[MACE-MPA-0 (machine-learned potential)] TaNbN in Cm, -0.8% uniaxial strain along [100]: energy relative to the unstrained structure = 0.737 meV/atom, stress along the uniaxial loading direction (positive for tension) = -2.149 GPa
[SevenNet-0 (machine-learned potential)] Ge4N4OS in Cm, monoclinic, +2% uniaxial strain along [010]: energy relative to the unstrained structure = 2.291 meV/atom, stress along the uniaxial loading direction (positive for tension) = 2.469 GPa
[PBE+D3(BJ)] Ga2TeSe in P-6m2, hexagonal, +1% uniaxial strain along [11-20]: energy relative to the unstrained structure = 0.544 meV/atom, stress along the uniaxial loading direction (positive for tension) = 0.715 GPa
[DFT (PBEsol)] Mo2TlScO8 in P-3m1, trigonal, +2.4% uniaxial strain along [0001], other dimensions held: energy relative to the unstrained structure = 0.656 meV/atom, stress along the uniaxial loading direction (positive for tension) = 0.788 GPa
[DFT (PBE)] GaInNAs in R3m, rhombohedral, +3% shear strain between [0001] and [1-100]: energy relative to the unstrained structure = 1.654 meV/atom, shear stress = 0.903 GPa
[SevenNet-0 (machine-learned potential)] gray antimony (Sb), +1% biaxial strain in the (0001) plane: energy relative to the unstrained structure = 1.174 meV/atom, average in-plane stress (σ_xx + σ_yy)/2 (tensile > 0) = 0.566 GPa
[DFT (PBEsol)] BaSe3 in P-421m, tetragonal, -3% uniaxial strain along [100]: energy relative to the unstrained structure = 3.040 meV/atom, stress along the uniaxial loading direction (positive for tension) = -1.222 GPa
[r2SCAN meta-GGA] Pb4C3Ge in Amm2, orthorhombic, -3% biaxial strain in the (010) plane (remark: doubtful): energy relative to the unstrained structure = 17.06 meV/atom